## Co1 Ge1 Ir1 Si1 (P21), (001) surface plane, thickness t = 9.6 Å
PET-MAD-S 1.6 (machine-learned potential) results
surface formation energy: 1.4 J m⁻²

## Ge1 Ir1 Pt1 Si1 (P21/m), (010) surface plane, thickness t = 7.2 Å
GGA-PBEsol results
surface formation energy: 1.9 J m⁻²

## ordered Mg0.5Zn0.5O (P3m1), (11-20) surface plane, thickness t = 6.5 Å
GGA-PBEsol results
surface formation energy: 1.2 J m⁻²

## Al3 As2 P1 (Cc), (010) surface plane, thickness t = 11.9 Å
revPBE results
remark: doubtful: it includes the strain energy of another functional's geometry
surface formation energy: 0.7 J m⁻²

## zinc-blende InP (F-43m), (110) surface, 8.4 Å film
GGA-PBE results
surface formation energy: 0.6 J m⁻²
experiment: surface energy = 0.86 J/m² (single crystal, (110) face, indentation bend fracture)

## TiTa (Cmmm), (010) surface, 18.6 Å film
EAM (force field) results
surface formation energy: 1.7 J m⁻²

## Ge2 Nb1 Si2 W1 (Amm2), (010) surface plane, thickness t = 7.0 Å
MACE-MPA-0 (machine-learned potential) results
surface formation energy: 1.5 J m⁻²

## ordered GeSe0.5Te0.5 (Cm), (010) surface plane, thickness t = 12.1 Å
GGA-PBEsol results
surface formation energy: 0.3 J m⁻²

## RuCoNiAl (F-43m), (110) surface, 8.1 Å film
PET-OMat-S (machine-learned potential) results
surface formation energy: 2.0 J m⁻²

## Pd3P (Pnma), (010) surface, 11.1 Å film
PET-MAD-S 1.6 (machine-learned potential) results
surface formation energy: 1.4 J m⁻²

## silica (P21), (100) surface plane, thickness t = 4.3 Å
r²SCAN results
surface formation energy: 0.7 J m⁻²
experiment: SiO2 (phase not stated): mean surface energy = 0.287 J/m² (surface free energy in vacuo)

## Ge3 La1 Rh1 (I4mm), (100) surface plane, thickness t = 8.9 Å
optB88-vdW results
remark: doubtful: it includes the strain energy of another functional's geometry
surface formation energy: 1.1 J m⁻²